Computed values

PCl5 (#129), (001) facet
functional: r²SCAN+rVV10
surface energy: 0.17 J/m²

Li2Hg2O2(O2) (#2)
functional: G0W0 from r²SCAN
least direct gap by G0W0 from r2SCAN: 2.31 eV
excess of the least direct gap over the band gap by G0W0 from r2SCAN: 0.03 eV